DFT results

O18Sr8 (P-1, No. 2) was studied in DFT (r2SCAN), where its net magnetic moment μ equals 0.00 Bohr magnetons per atom.